Calculated properties

DFT-PBEsol run on tetragonal Cs₂SeF₄Cl₂ (space group #87), (101) surface, 17.4 Å thin film finished: mean distance to the nearest neighbour = 2.271 Å, distance between the film's outermost nuclei = 14.72 Å, shortest distance between two atoms = 1.895 Å